Within a collision-limit estimate on r²SCAN-D4//PBE0-D3(BJ), the gas-phase reaction Ti(tBu)4 → Ti(tBu)3 + tBu (remark: not checked against measurements) is found to have an upper limit of log10 k∞ (k∞ in s⁻¹) at 200 °C of 1.7, an upper limit of log10 k∞ (k∞ in s⁻¹) at 300 °C of 5.1 and an upper limit of log10 k∞ (k∞ in s⁻¹) at 400 °C of 7.5. aqueous Si–O hydrolysis (cluster: SiF3-OSiH3, model for: SiO2, reagent: H2O, assisting species: NH3) (3 further explicit waters, etchant at 1 mol/L, associative path) was studied in ωB97M-V/SMD//B3LYP-D4 (remark: this method missed its lab check; no saddle was found, so a constrained structure stands in for it), where its TS1 electronic energy relative to the free reactants (Si-O bond forms) equals -28.9 kJ/mol. Within harmonic transition-state theory on rev-vdW-DF2, the reaction Al(iPr-amd)I* → AlI* + iPr-amd* on Al/Co-terminated CoAl(110) (iPr-amd: N,N'-diisopropylacetamidinate) (remark: this method missed its lab check on barriers; the program warned about an electronic state; the barrier may be far too high, as the path may not begin at the reactant's lowest pose) is found to have a 300 °C reverse rate constant per site at unit coverages, log10(k/s⁻¹) of 8.6. Within RPBE//rev-vdW-DF2, the reaction Ru(cyclo[C(CHCH3)CHCHCHCH])(EtCp)* → Ru(EtCp)* + cyclo[C(CHCH3)CHCHCHCH]* on Ru/Si-terminated CsCl-type RuSi(110) (remark: this method puts whole depositions too far uphill) is found to have a reaction energy E_rxn, non-interacting separate adsorbates of -1.28 eV. Ag in an interstitial position (Ag_i) in Mo1 N1 [Pnma, #62] was studied in RPBE on r²SCAN geometries (remark: not checked against measurements; the perfect host can distort, which makes this less sure; it pushes an atom of N off its site), where its Ag defect formation energy (reference: elemental bulk Ag) equals 9.17 eV. defect complex of an oxygen vacancy and an added nitrogen atom near the a-Al2O3/a-InGaZn4O7 heterointerface (5.2 Å into the amorphous Al2O3 from interface 1) was studied in DFT-r2SCAN (remark: one site in one model; shallow levels aren't counted), where its energetically favored charge state with the Fermi level at the top of the valence band of amorphous InGaZn4O7 equals 1 e and its q(E_F = E_CBM), a-InGaZn4O7 equals -1 e. Pentakis(dimethylamido)tantalum adsorbed on a full inhibitor layer of butanethiol (bound by BuSH → C4H9S* + ½ H2; 5.7 per nm²), less one molecule per cell, on Ru (0001), bare (1.57 nm² cell, gas at 10 Pa) was studied in transition-state theory on r²SCAN+rVV10 (remark: not checked against measurements; with estimated vibrations), where its log10 of the equilibrium fractional coverage by the intact molecule at 250 °C, ignoring reactions equals -10.0. aqueous [Zn(SO3)(H2O)5] (octahedral, singlet, ligand bound by 1 O; ligand, in any protonation state: sulfite) was studied in B3LYP-D4/C-PCM with no outer waters, where its highest harmonic frequency equals 3827 1/cm. solid Fe(C5Me5)2 (molecular crystal, space group Cmce, 2 formula units per primitive cell) was studied in r²SCAN-D4//rev-vdW-DF2 (remark: the same calculation in rev-vdW-DF2 missed its lab check on differences between like compounds), where its sublimation energy excluding zero-point and thermal contributions equals 100.4 kJ/mol, its Δ_subH at 298 K equals 96.5 kJ/mol and its D4 dispersion contribution to the static sublimation energy equals 70.4 kJ/mol. the reaction cyclo[CH(SiH3)CHCHCHCH]* → (Cp)* + SiH3* on Co/Si-terminated CoSi(100) was studied in optB88-vdW//rev-vdW-DF2 (remark: not checked against measurements), where its reaction energy E_rxn, non-interacting separate adsorbates equals -0.21 eV. the bromine–tin neutral-atom pair in isolation (lowest electronic state found, head-on collision, by centre-of-mass energy) was studied in scalar-relativistic Hartree-Fock (remark: not checked against measurements), where its minimum interatomic separation R_min in a collision at 1000 eV equals 0.674 angstrom and its minimum interatomic separation R_min in a collision at 3000 eV equals 0.4745 angstrom. Within DFT-HSE06, a defect pair of H in an interstitial position and Fe in an interstitial position (H_i–Fe_i) in diamond cubic Si [Fd-3m, #227] (charge 0, spin 3/2, about Cs symmetry, nucleus: Si with 4 Si at 2.36 to 2.39 Å, 2.94 Å from the atom with the most spin) (remark: the isotropic part lacks core polarization) is found to have an eigenvalue of A(²⁹Si) closest to zero of -9.12 MHz, a median-magnitude eigenvalue of A(²⁹Si) of -10.3 MHz and a largest-magnitude principal value of the ²⁹Si hyperfine tensor of -12.0 MHz.